Calculated properties

Crystal & Space group & Functional & Result \\
\hline
CdMnH$_{2}$Cl$_{8}$ & C2/m & r2SCAN+U+rVV10 & m$_{e}$*[001] 2.3 m_0; electron effective mass along the b axis 3.4 m_0; electron effective mass m* parallel to the reciprocal axis a* 36 m_0 \\
C$_{14}$H$_{18}$N$_{4}$O$_{12}$Zn & P$\bar{1}$ & r2SCAN+rVV10 & electron effective mass at 14° from [101] 1.2 m_0; electron effective mass at 14° from [11$\bar{1}$] 4.4 m_0; electron effective mass at 23° from [1$\bar{1}$0] 5.9 m_0 \\